First-principles data

Crystal, Symmetry, Method, Result
Rb4ScPa3Te8, #166, r²SCAN+rVV10, avg. Bader vol. (Rb) 29.4 Å^3; avg. Bader vol. (Sc) 12.7 Å^3; avg. Bader vol. (Pa) 24.7 Å^3; avg. Bader vol. (Te) 47.0 Å^3
YbYAl6(BO3)8, #155, DFT (r2SCAN), avg. Bader vol. (Yb) 12.3 Å^3; avg. Bader vol. (Y) 12.4 Å^3; avg. Bader vol. (Al) 3.2 Å^3; avg. Bader vol. (B) 1.4 Å^3; avg. Bader vol. (O) 12.6 Å^3
La6P2NSe3, #12, r²SCAN+rVV10, avg. Bader vol. (La) 22.5 Å^3; avg. Bader vol. (P) 30.7 Å^3; avg. Bader vol. (N) 19.6 Å^3; avg. Bader vol. (Se) 32.7 Å^3
C18H14N4O3, #2, r²SCAN+rVV10, avg. Bader vol. (C) 10.1 Å^3; avg. Bader vol. (H) 5.6 Å^3; avg. Bader vol. (O) 17.0 Å^3; avg. Bader vol. (N) 15.5 Å^3